Task: estimate the DFT-PBE result for hexagonal CuNb (space group P6_3/mmc) (remark: without LO-TO splitting).
Answer: highest Γ-point phonon frequency 325 cm-1